Calculated properties

| Formula | Symmetry | Theory | Remark | top zone-centre optical mode [cm⁻¹] |
|---|---|---|---|---|
| cubic MnSn | P2₁3 | r²SCAN | without LO-TO splitting | 187 |
| orthorhombic MgHg₂Zn₂S₅ | Imm2 | PBEsol | without LO-TO splitting | 376 |